At the HSE06 level, a nitrogen dangling bond with three Ga neighbours plus an added H atom, near the interface of Si$_{3}$N$_{4}$ grown on the polar faces of GaN (d = 1.0 Å into GaN, interface 2: N-polar GaN(000-1)/Si$_{3}$N$_{4}$) (remark: one site in one model; the defect moves or rebonds away from this site; a lower structure may be missing; not checked against measurements) shows a binding energy of H (positive for bound) referenced to the H interstitial 4.9 Å deep in GaN, E$_{F}$ at midgap of GaN of 1.40 eV and a binding energy of H (positive for bound) referenced to the H interstitial 4.9 Å deep in GaN, E$_{F}$ at the conduction-band minimum of GaN of 1.40 eV.